1. ordered LaP₀.₂As₀.₈ in Immm, no. 71: MS-PBEl density of states within about 0.2 eV of the Fermi level 0.056 states/eV per atom
2. Mg₆FeGe₂ in P6̄2m, no. 189: r2SCAN+SOC density of states within about 0.2 eV of the Fermi level 0.435 states/eV per atom, largest spin moment on one atom 2.540 μB, largest orbital moment on one atom, in size 0.088 μB
3. SeO2 in P42/mbc, at 3 GPa: HSE06+BSE binding energy of the lowest direct exciton 0.712 eV, energy of the lowest bright exciton 4.479 eV, onset of strong absorption (10 per μm) 4.309 eV, reflectance at 589 nm 14.96 %, refractive index at 589 nm 2.261; vs experiment: SeO2 (P42/mbc) at ambient pressure: refractive index 1.76 (at 589 nm)
4. Al₂Ga₃P₂Sb₃ in I4̄m2, no. 119: revPBE0 calculated smallest direct gap 1.586 eV
5. Ga₃Al₃Sb₄As₂ in P3m1, no. 156: r2SCAN volume 27 Å³ per atom
6. FeSbO₄ in I4₁md, no. 109: PBEsol (remark: doubtful) formation energy -1.4 eV per atom
7. C3H9ClSn in P21/m: r2SCAN+D3(BJ)-ATM (remark: doubtful) hole mass (harmonic mean over directions) 3.230 m_e
8. TaPd8 in I4/mmm: LDA density of states within about 0.2 eV of the Fermi level 0.771 states/eV per atom
9. TlIF6 in R-3m: HSEsol onset of strong absorption (10 per μm) 4.870 eV, reflectance at 589 nm 7.334 %, refractive index at 589 nm 1.743, extinction coefficient at 589 nm 0.000, refractive index at 193 nm 1.496, extinction coefficient at 193 nm 0.028
10. zinc-blende InP in F4̄3m, no. 216: PBEsol electron effective mass 0.05 electron masses; vs experiment: electron mass 0.08 m_e (cubic)
11. In3BiTe2 in I4/mmm: optB88-vdW density of states within about 0.2 eV of the Fermi level 0.430 states/eV per atom
12. HgPb₄Se₅ in R3̄m, no. 166: HSE06 calculated band gap 0.8 eV
13. In₂Ca₆O in Fm3̄m, no. 225, +2% isotropic strain within the (110) plane: r2SCAN density 3.179 g/cm³, mean distance to the nearest neighbour 2.661 Å, shortest distance from Ca to its first shell of neighbours 2.419 Å, longest distance from Ca to its first shell of neighbours 2.443 Å, strain normal to the (110) plane -1.052 %
14. LuClAt₂ in R3m, no. 160: r2SCAN+rVV10 volume 35 Å³ per atom
15. Cu₅NiRh₄ in P3m1, no. 156: PBEsol formation energy 0.1 eV per atom
16. SnBr₂O₃S₂ in P3₁21, no. 152: LDA volume 19 Å³ per atom